DFT results

| Compound | Space group | Case | Functional | Conduction band minimum below the vacuum level [eV] |
|---|---|---|---|---|
| hexagonal LaHBr<sub>2</sub> | No. 194 | nanosheet, 3 layers thick | EV93 | 3.04 |
| Ge<sub>6</sub>SnSe<sub>8</sub> | - | neutral germanium monovacancy (V<sub>Ge</sub>) in a sheet, calculated in a cell of 30 atoms | DFT-LDA | 4.94 |